Simulation summary

## ordered AlAs0.6Sb0.4 (space group Imm2, orthorhombic)
PET-MAD-S 1.6 (machine-learned potential) results
lowest optical-branch frequency at the BZ center (negative for an imaginary mode): 59.60 1/cm